GGA-PBE predicts that NaCl-type neodymium monoxide (remark: doubtful) has a DOS within ~0.2 eV of EF of 1.351 states/eV per atom and an electron spin polarization in an energy window around EF of 80.63 %.
GGA-PBEsol gives Pt3CoGeSi3 (Pm) a volume per atom of 14 A^3/atom.
DFT-LDA predicts that CuNiRu (P3m1) has a DOS within ~0.2 eV of EF of 1.134 states/eV per atom.
rev-vdW-DF2 gives NiPtTi2Si2 (Pmn2_1) (remark: doubtful: it includes the strain energy of another functional's geometry) a formation energy of -0.9 eV per atom.